Ti4Si3Ge in No. 69
functional: r2SCAN
a-axis length: 7.289 Å
unit cell dimension b: 7.584 Å
c-axis lattice parameter: 8.593 Å

BaPtP in No. 198
functional: r2SCAN+rVV10
D(E) averaged from about 0.4 eV below to about 0.4 eV above EF: 0.382 states/eV per atom

KRbAgAlF6 in No. 216
functional: PET-MAD-S 1.6 (machine-learned potential)
bulk modulus B: 57 GPa

3C-SiC (110) in No. 216, H-terminated 15.4 Å slab
functional: optB88-vdW
ionization potential: 5.30 eV

Ti3Mo2WSe12 in No. 189
functional: LDA+SOC
remark: doubtful: the average over energy may be far from the value at the Fermi level itself, and can even change the other way
D(E) averaged from about 0.4 eV below to about 0.4 eV above EF: 0.337 states/eV per atom

ScGeBiTe4 in No. 160
functional: rev-vdW-DF2
mh* (harmonic average over directions): 0.244 mₑ

In4Te2SeS in No. 8
functional: PBEsol+D3
remark: doubtful: the gap is so narrow that the bands may be crossed or inverted
calculated lowest direct bandgap: 0.188 eV

Cu4OS in No. 215
functional: LDA
remark: doubtful: it includes the strain energy of another functional's geometry
E_f: -0.30 eV atom⁻¹

NiZnAs2Te2 in No. 31
functional: PBE
D(E) averaged from about 0.4 eV below to about 0.4 eV above EF: 0.260 states/eV per atom

MoGeSi (001) in No. 63, d_slab = 11.6 Å
functional: PBE
γ_surf: 1.87 J/m2

SrTiO3 in No. 160, neutral O-site vacancy (VO), supercell size: 35 atoms
functional: PBEsol
calculated largest Eg near the Fermi energy: 2.193 eV
calculated gap between the highest occupied and lowest unoccupied levels: 0.000 eV
measured: undoped SrTiO3 (perovskite): band gap = 3.2 eV (approximate value)

Al2NP (11-20) in No. 160, d_slab = 5.2 Å
functional: vdW-DF
conduction band minimum below the vacuum level: 4.29 eV

Bi4Se3S2Te in Cm
functional: PET-OMat-S+D3(BJ) (machine-learned potential)
bulk modulus B: 35 GPa

Ga4AlBi5 (100) in No. 44, d_slab = 9.0 Å
functional: PBE
ionization potential: 4.04 eV

scheelite-type NaO4I (001), d_slab = 5.9 Å
functional: PBEsol
ionization potential: 8.18 eV

BaZrO3 in No. 140
functional: PBEsol
remark: doubtful: it includes the strain energy of another functional's geometry
E_f: -3.42 eV atom⁻¹
measured: BaZrO3 (Pm-3m): formation enthalpy = -1779.5 kJ/mol (298 K)

In2GaAl2Sb5 (11-20) in No. 160, d_slab = 6.8 Å
functional: PBE
average nearest-neighbor distance ⟨dNN⟩: 2.742 Å
vertical distance between the film's topmost and bottommost nuclei: 5.309 Å
shortest nearest-neighbor distance: 2.670 Å

NbMoReS6, neutral S-site vacancy (VS) (next to 2 Nb and 1 Re) in a sheet, supercell size: 27 atoms
functional: PBE
ionization potential: 5.61 eV

MgZnSSe in No. 156
functional: PBE
a-axis length: 4.051 Å
c-axis lattice parameter: 6.576 Å
ρ_calc: 3.566 g/cc
average nearest-neighbor distance ⟨dNN⟩: 2.417 Å
shortest nearest-neighbor distance: 2.362 Å

MoPBr in No. 160
functional: PBE+D3(BJ)
a-axis length: 3.220 Å
c-axis lattice parameter: 18.20 Å
ρ_calc: 6.306 g/cc
average nearest-neighbor distance ⟨dNN⟩: 2.486 Å
average interlayer spacing: 6.066 Å

GeSiC2 (110) in No. 122, H-terminated 11.1 Å slab
functional: PBEsol
conduction band minimum below the vacuum level: 2.84 eV

gamma''-Ni3Nb in I4/mmm
functional: PBE
D(E) averaged from about 0.2 eV below to about 0.2 eV above EF: 0.437 states/eV per atom
average Fermi velocity: 3.889 10⁵ m/s

TaAs in No. 109
functional: LDA
cell volume per atom: 16.8 Å^3/atom

Ge2STe (010) in No. 8, d_slab = 17.9 Å
functional: PBEsol
remark: doubtful: the cells may differ in a second way, such as a distortion that only some of them made, so their differences needn't come from the stated change
calculated energy band gap: 0.55 eV